DFT results

DFT (PBEsol) gives GaW (space group Cmcm) a density ρ of 14.06 g/cm3, a ⟨dNN⟩ of 2.572 angstrom, a lattice parameter along the a axis of 2.691 angstrom, a lattice parameter b of 10.09 angstrom, a cell length c of 4.413 angstrom and an average nearest-neighbor distance at the 11-coordinate W site of 2.801 angstrom. WC predicts that ScTiIr (space group P-62m) has a density of states N(E) averaged over approximately EF ± 0.2 eV of 1.220 states/eV per atom.